Computed values

Compound	Case	Theory	Remark	Quadrupole interaction constant C_Q of the ⁷¹Ga nucleus [MHz]
low-density amorphous structure of InGaZnO$_{4}$ at 4.75 grams per cubic centimetre	Ga atom (bonded to 4 O at 1.83 to 1.87 Å), quenched structure 3, no defects	LAK on r2SCAN geometries	such values missed their lab check; a learned potential made the glass	-11.2